DFT results

According to HSE, GaAsO₄ (gallium(III) arsenate) (C222₁) has a computed E_g (direct) of 5.498 eV.
According to LDA (VWN), LiAlTe₂ (lithium aluminum ditelluride) (P3̄m1) has a hole eff. mass (directional harmonic avg.) of 0.344 m_0.
According to MS-PBEl, YPtAuAg (I4̄m2) (+0.5% uniaxial deformation along [001]) has a volume per atom of 18.5 Å3/atom.
At the LDA level, B₄PAs₂Sb (R3m) ((112̄0) plane strained biaxially by -0.5%) shows a computed bandgap of 0.46 eV.